Calculated properties

Compound  System  Theory  Remark  Fermi-level-independent charge state in the band gap of amorphous InGaZn4O7 [e]
regular O atom (as a self-trapping site) near the interface of amorphous Al2O3 on amorphous InGaZn4O7  1.8 Å into the amorphous Al2O3 from interface 1, at a site bonded to 2 Al  DFT-HSE06  one site in one model; shallow levels aren't counted  0.00
interstitial Zn near the a-HfO2/a-InGaZn4O7 interface  7.1 Å into the amorphous InGaZn4O7 from interface 2, bonded to 4 O + 1 Zn at charge +2  HISS  one site in one model; shallow levels aren't counted  2